DFT results

Task: estimate the BEEF-vdW result for a neutral Ni self-interstitial (Ni_i) in La4Pt3Ni (space group Pmm2) (simulation box of 32 atoms).
Answer: electronic density of states near the Fermi level (within about 0.4 eV) 0.753 states/eV per atom

Q: What does LDA give for MnAl12 (space group Im-3)?
A: The electronic density of states near the Fermi level (within about 0.4 eV) is 0.306 states/eV per atom.

Task: estimate the r²SCAN+D3(BJ) result for MoReS3Se (space group Pmm2).
Answer: electronic density of states near the Fermi level (within about 0.4 eV) 0.476 states/eV per atom

Task: estimate the BEEF-vdW result for a neutral Mn-on-Te antisite in MnTe2 (space group Cmcm) (24-atom cell).
Answer: electronic density of states near the Fermi level (within about 0.4 eV) 0.366 states/eV per atom, near-EF spin polarization -4.13 %, net spin magnetisation per cell 3.989 μB and maximum atom-resolved spin moment 3.874 μB